gaseous CaCl2⁻ (doublet, anion of: calcium dichloride) was studied in ωB97X-D3(BJ), where its Hirshfeld charge on Ca equals 0.03 e, its partial charge per Cl atom (Hirshfeld) equals -0.51 e, its Hirshfeld atomic spin population of calcium equals 0.96 and its Hirshfeld spin on each Cl equals 0.02.